transition-state theory with Eckart tunneling on ωB97M-V//ωB97X-D3(BJ) gives the gas-phase ligand exchange Ru(EtCp)(dmpd) + Al(CH3)3 → Ru(dmpd)(CH3) + Al(EtCp)(CH3)2 (dmpd: 2,4-dimethylpentadienyl) (remark: not checked against measurements; in ωB97M-V at 300 °C it's limited by the products' separation, so only an upper bound) a log10 of the high-pressure-limit rate constant (cm³ molecule⁻¹ s⁻¹) at 100 °C of -42.7, a log10 of the high-pressure-limit rate constant (cm³ molecule⁻¹ s⁻¹) at 200 °C of -35.3, a log10 of the high-pressure-limit rate constant (cm³ molecule⁻¹ s⁻¹) at 300 °C of -30.5 and a log10 of the high-pressure-limit rate constant (cm³ molecule⁻¹ s⁻¹) at 400 °C of -27.1.

transition-state theory with Eckart tunneling on r²SCAN-D4//ωB97X-D3(BJ) predicts that the gas-phase reaction HfCp2Cl2 + SiH(NH2)3 → HfHCp2Cl + SiCl(NH2)3 (second reactant: a molecular model of a hydride on nitride; surface modeled: silicon nitride) (remark: not checked against measurements) has a log10 of the high-pressure-limit rate constant (cm³ molecule⁻¹ s⁻¹) at 100 °C of -28.3, a log10 of the high-pressure-limit rate constant (cm³ molecule⁻¹ s⁻¹) at 200 °C of -25.8, a log10 of the high-pressure-limit rate constant (cm³ molecule⁻¹ s⁻¹) at 300 °C of -24.1 and a log10 of the high-pressure-limit rate constant (cm³ molecule⁻¹ s⁻¹) at 400 °C of -23.0.

transition-state theory with Eckart tunneling on PBE0-D3(BJ)//ωB97X-D3(BJ) gives the gas-phase silylation SiHCl3 + SiHCl3 → Si2Cl6 + H2 (remark: not checked against measurements) a log10 of the high-pressure-limit rate constant (cm³ molecule⁻¹ s⁻¹) at 100 °C of -51.5, a log10 of the high-pressure-limit rate constant (cm³ molecule⁻¹ s⁻¹) at 200 °C of -43.8, a log10 of the high-pressure-limit rate constant (cm³ molecule⁻¹ s⁻¹) at 300 °C of -38.8 and a log10 of the high-pressure-limit rate constant (cm³ molecule⁻¹ s⁻¹) at 400 °C of -35.2.

transition-state theory with Eckart tunneling on ωB97M-V//ωB97X-D3(BJ) predicts that the bimolecular gas-phase exchange Ga(CH3)3 + SiH2Cl2 → GaH(CH3)2 + SiHCl2CH3 (remark: not checked against measurements) has a log10 of the high-pressure-limit rate constant (cm³ molecule⁻¹ s⁻¹) at 100 °C of -27.9, a log10 of the high-pressure-limit rate constant (cm³ molecule⁻¹ s⁻¹) at 200 °C of -25.2, a log10 of the high-pressure-limit rate constant (cm³ molecule⁻¹ s⁻¹) at 300 °C of -23.4 and a log10 of the high-pressure-limit rate constant (cm³ molecule⁻¹ s⁻¹) at 400 °C of -22.1.

transition-state theory with Eckart tunneling on CCSD(T)//ωB97X-D3(BJ) predicts that the bimolecular gas-phase exchange SiCl4 + AlH3 → SiHCl3 + AlH2Cl (remark: not checked against measurements) has a log10 of the high-pressure-limit rate constant (cm³ molecule⁻¹ s⁻¹) at 100 °C of -15.4, a log10 of the high-pressure-limit rate constant (cm³ molecule⁻¹ s⁻¹) at 200 °C of -15.0, a log10 of the high-pressure-limit rate constant (cm³ molecule⁻¹ s⁻¹) at 300 °C of -14.7 and a log10 of the high-pressure-limit rate constant (cm³ molecule⁻¹ s⁻¹) at 400 °C of -14.4.

transition-state theory with Eckart tunneling on PW6B95-D3(BJ)//ωB97X-D3(BJ) predicts that the gas-phase metathesis [Pt(acac)2] + Zn(C2H5)2 → [Pt(C2H5)(acac)] + Zn(C2H5)(acac) (acac: acetylacetonate) (remark: not checked against measurements) has a log10 of the high-pressure-limit rate constant (cm³ molecule⁻¹ s⁻¹) at 100 °C of -26.6, a log10 of the high-pressure-limit rate constant (cm³ molecule⁻¹ s⁻¹) at 200 °C of -24.3, a log10 of the high-pressure-limit rate constant (cm³ molecule⁻¹ s⁻¹) at 300 °C of -22.7 and a log10 of the high-pressure-limit rate constant (cm³ molecule⁻¹ s⁻¹) at 400 °C of -21.6.

transition-state theory with Eckart tunneling on PW6B95-D3(BJ)//ωB97X-D3(BJ) gives the gas-phase abstraction MoH2Cp2 + NH2 → MoHCp2 + NH3 (remark: not checked against measurements; overstated, as the saddle lies below the reactants) a log10 of the high-pressure-limit rate constant (cm³ molecule⁻¹ s⁻¹) at 100 °C of -11.2, a log10 of the high-pressure-limit rate constant (cm³ molecule⁻¹ s⁻¹) at 200 °C of -11.4, a log10 of the high-pressure-limit rate constant (cm³ molecule⁻¹ s⁻¹) at 300 °C of -11.5 and a log10 of the high-pressure-limit rate constant (cm³ molecule⁻¹ s⁻¹) at 400 °C of -11.6.

transition-state theory with Eckart tunneling on PW6B95-D3(BJ)//ωB97X-D3(BJ) gives the bimolecular gas-phase exchange MoO2Br2 + SiH(CH3)3 → MoH(O)2Br + SiBr(CH3)3 (remark: not checked against measurements) a log10 of the high-pressure-limit rate constant (cm³ molecule⁻¹ s⁻¹) at 100 °C of -25.9, a log10 of the high-pressure-limit rate constant (cm³ molecule⁻¹ s⁻¹) at 200 °C of -23.6, a log10 of the high-pressure-limit rate constant (cm³ molecule⁻¹ s⁻¹) at 300 °C of -22.1 and a log10 of the high-pressure-limit rate constant (cm³ molecule⁻¹ s⁻¹) at 400 °C of -21.0.